First-principles data

DD-PBE0 on HSE06 geometries run on 2H-AlN, Al-site Hg (HgAl), charge 0, spin 1/2, about C3v symmetry, nucleus: Al with 4 N at 1.89 to 1.92 Å, 7.17 Å from the atom with the most spin (remark: the isotropic part lacks core polarization) finished: isotropic ²⁷Al hyperfine coupling a = 4.20 MHz, axial ²⁷Al hyperfine coupling b (A∥ = a + 2b) = 0.94 MHz
r2SCAN on HSE06 geometries run on α-Al2O3 (#167), Al-site vanadium, charge +1, spin 1/2, about C1 symmetry, nucleus: Al with 6 O at 1.84 to 1.98 Å, 3.55 Å from the atom with the most spin (remark: the isotropic part lacks core polarization) finished: isotropic ²⁷Al hyperfine coupling a = 9.40 MHz, axial ²⁷Al hyperfine coupling b (A∥ = a + 2b) = 1.11 MHz